Computed values

With r2SCAN, we obtain for an O atom (bonded to 4 In; 3.86 Å from the defect) at interstitial H (charge -1; as a hydroxyl; nearest metals Zn at 2.2 Å, In at 2.4 Å, In at 2.5 Å, In at 2.7 Å and In at 3.1 Å) in amorphous indium zinc oxide with an atomic In:Zn ratio of 5:1 (remark: such values missed their lab check; a learned potential made the glass; the structure isn't a minimum in HSE06; it may ionize in a larger cell; metals trap two of the electrons, and in HSE06 such forms are almost never as stable as charge +1; includes a lasting rearrangement of the glass; the sign means little, as η is near 1) a C_Q(¹⁷O) of 1.47 MHz and a quadrupolar asymmetry parameter ηQ of 0.99.

Calculations on an intermediate of the gas-phase ligand exchange ScCp3 + AlCl3 → ScCp2Cl + AlCpCl2 (singlet, with both the old and the new bonds) with ωB97M-V//ωB97X-D3(BJ) (remark: not checked against measurements) yield a H − H(separated reactants) at 298 K of -155.9 kJ mol⁻¹.

With PBEsol on HSE06 geometries, we obtain for the Hg_Si defect in 4H-silicon carbide (4H polytype, charge 0, spin 1, on the hexagonal site of Si, about Cs symmetry, nucleus: Hg with 4 C at 2.12 to 2.21 Å, part of the defect, 2.21 Å from the atom with the most spin) a Voronoi spin population of the atom of 0.205 electrons.

With r2SCAN ΔSCF, we obtain for a Ga atom (neighbours O at 1.91, 1.92, 1.96 and 1.98 Å; H at 1.66 Å; nearest metal Zn at 2.84 Å; 1.66 Å from the defect) at interstitial H (charge -1; as H on metal; nearest metals Ga at 1.7 Å, Zn at 1.8 Å, Zn at 2.3 Å, Ga at 2.4 Å and Ga at 3.5 Å) in amorphous mixed oxide of indium, gallium and zinc in the atomic proportions 1:1:2 (remark: not checked against measurements; a learned potential made the glass; usually not the lowest form at this charge; without the cell's charged background, about 0.2 eV higher per unit of positive charge) a Ga 2p chemical shift in binding energy, referenced to the average of all Ga sites in the defect-free film of -0.20 eV.

Calculations on the reaction SiH3* → SiH2* + H* (decomposition of an adsorbed fragment; the group's H moves to a surface C atom that is bonded to its site) at the two atoms of one dimer (C-SiH3 and bare C) on otherwise H-covered diamond(001)-2×1 (1.01 nm² cell) with ωB97M-V//r2SCAN+rVV10 with a CCSD(T) cluster correction (remark: r2SCAN+rVV10 missed its lab check on barriers) yield a barrier height of 1.08 eV and a reverse reaction barrier of 1.70 eV.

With HSE06 ΔSCF, we obtain for an O atom (bonded to 1 Ga at 1.83 Å, 1 Al at 1.86 Å and 1 In at 2.24 Å; 1.8 Å from the defect's centre; 0.4 Å into the amorphous Al2O3 from the interface) at a Ga dangling bond (backed by two As and one O) (charge +1; 0.8 Å into the In0.5Ga0.5As from the interface) in a stack of Al2O3 on In0.5Ga0.5As(001) with cation termination (remark: atoms' shifts narrowly missed their lab check; one small model of the interface; the alloy is an ordered stand-in) an O 1s core-level shift with respect to the mean binding energy in the interior of a-Al2O3 without the defect of -0.11 eV.

With PBEsol on r2SCAN geometries, we obtain for vacancy-mediated Mg diffusion in MoSi2 (molybdenum disilicide) [I4/mmm] (on Si's site, paired with a vacancy of Si) (remark: not checked against measurements; activation energies built on it missed their lab check) an activation energy for migration within the (001) plane of 0.75 eV, an upper bound on the migration barrier for three-dimensional diffusion of 1.93 eV and a highest transition-state energy among the impurity hops, referenced to the ground-state impurity–vacancy complex of 0.34 eV.

With RPBE, we obtain for one Ir adatom at the triangular-microfaceted B step of the Re(0001) surface (remark: the same calculation in r2SCAN+rVV10 missed its lab check on barriers) an energy barrier for adatom hops across the upper terrace of 0.597 eV, a hop barrier for an adatom attached at the step's foot, moving along the step of 0.713 eV, a barrier for adatom descent by rolling over the step edge, from the upper-edge site of 0.451 eV, an ES barrier for descent by hopping, E_saddle(step) − E_saddle(terrace) of -0.038 eV, an activation energy for step descent via the exchange mechanism, starting at the upper edge of 0.565 eV and an Ehrlich-Schwoebel (ES) barrier, exchange mechanism, as descent saddle minus terrace saddle of 0.076 eV.